DFT results

formula; symmetry; theory; remark; ΔE_f [eV per atom]
VAu4; I4/m; MACE-MPA-0 (machine-learned potential); not the ground state; 0.02
BaAuZn2; R-3m; TM; -; -0.28
LaNi2Ga; P63/mmc; r²SCAN-L; -; -0.53
CaPdAu4; F-43m; OFR2; -; -0.40
RuIrNiAl3; P4mm; HSE06 hybrid DFT; doubtful: it includes the strain energy of another functional's geometry; -0.97
Cu2PbSTeSe; P21; DFT (PBEsol); -; -0.15
YSc2Rh3; P4/mmm; HSE06 hybrid DFT; doubtful: it includes the strain energy of another functional's geometry; -1.17
Pt2Cu3Ni3; Fmmm; DFT (PBEsol); -; -0.06